DFT results

Crystal	Symmetry	System	Theory	Energy of defect formation with the Fermi level at the gap centre [eV]
monoclinic BaP2	P21/c	point defect Vac_Ba, site 2a at 0 0 0, in the growth that favours it most	r²SCAN+rVV10 with HSE06 band edges	1.41
cubic ordered Mg0.75Zn0.25Te	P-43m	vanadium incorporated on the magnesium sublattice, in the growth that favours it most	r²SCAN+rVV10 with HSE06 band edges	1.19